## tetragonal CrAl2 in I41/amd, (001) surface, 11.5 Å thick film
hybrid DFT (HSE06) results
E_vac − E_F: 4.51 eV

## rocksalt InAs, (110) surface, 8.0 Å thick film
DFT (r2SCAN) results
E_vac − E_F: 4.87 eV
expt.: InAs (F-43m): work function 4.9 eV (single crystal, (110) face, n-type)

## TaOsSb, (110) film, film thickness ~13 Å, plane indexed on the ordered lattice, P replacing the outermost Sb atoms
hybrid DFT (HSE06) results
remark: doubtful
E_vac − E_F: 4.16 eV

## trigonal Pt2In3 in P-3m1, (10-10) surface, 3.9 Å thick film
DFT (r2SCAN) results
E_vac − E_F: 4.39 eV

## Ir2Co in I4/mmm, (110) surface, 9.4 Å film
hybrid DFT (HSE06) results
remark: doubtful
E_vac − E_F: 4.97 eV

## trigonal CuZnOS in P3m1, (11-20) surface, 10.0 Å thick film
PBEsol+U results
E_vac − E_F: 5.85 eV

## V3WRu2, (010) film, approx. thickness: 13 Å, orientation: {110} (parent cubic basis), substitution: Co for outermost Ru
HSEsol results
E_vac − E_F: 4.86 eV

## monoclinic HfTi4MoN6 in C2/m, (100) surface, 13.6 Å thick film
DFT (r2SCAN) results
E_vac − E_F: 3.41 eV

## monoclinic ZrTa5Ru6 in P2/m, (001) surface, 20.4 Å thick film
DFT-PBEsol results
E_vac − E_F: 4.68 eV

## NbPdZn2 in P4/mmm, (110) surface, 6.1 Å film
DFT (r2SCAN) results
E_vac − E_F: 4.48 eV

## orthorhombic V2MoSi in Ama2, (110) surface, 9.6 Å thick film
OFR2 results
E_vac − E_F: 4.06 eV

## PdSn, (110) film, thickness ~10 Å, Ge replacing the outermost Sn atoms
hybrid DFT (HSE06) results
E_vac − E_F: 4.37 eV

## orthorhombic RuNiAl in Cmcm, (001) surface, 9.4 Å thick film
DFT (LDA) results
E_vac − E_F: 4.93 eV

## Pt4AuCu in P4/mmm, (110) surface, 3.9 Å film
hybrid DFT (HSE06) results
E_vac − E_F: 5.56 eV

## hexagonal SrMgAl4 in P6/mmm, (10-10) surface, 16.1 Å thick film
HLE17 results
E_vac − E_F: 4.67 eV

## tetragonal Ti5AuIn4 in P4/mmm, (110) surface, 8.3 Å thick film
DFT (LDA) results
E_vac − E_F: 4.04 eV

## Ta2MoS5Se, sheet
DFT (r2SCAN) results
remark: doubtful
E_vac − E_F: 6.00 eV

## tetragonal Ti2Ru3Ni2Al3 in P4mm, (110) surface, 8.5 Å thick film
DFT-PBEsol results
E_vac − E_F: 4.72 eV

## monoclinic Au5Zn2Al2 in C2/m, (001) surface, 20.7 Å thick film
vdW-DF2 results
E_vac − E_F: 4.74 eV

## hexagonal WRh5 in P-62m, (10-10) surface, 12.2 Å thick film
DFT (r2SCAN) results
E_vac − E_F: 4.40 eV

## tetragonal BaLa2O2 in I4/mmm, (101) surface, 12.2 Å thick film
r²SCAN-L results
E_vac − E_F: 2.26 eV

## tetragonal La4Ag3Sn in I4/mmm, (100) surface, 10.8 Å thick film
DFT-PBEsol results
E_vac − E_F: 2.91 eV

## rhombohedral SrCa2Zn2Si2 in R-3m, (11-20) surface, 4.2 Å thick film
hybrid DFT (HSE06) results
E_vac − E_F: 2.81 eV

## SrCd2, (110) film, thickness ~11 Å, Zn replacing the outermost Cd atoms
DFT-PBEsol results
E_vac − E_F: 3.10 eV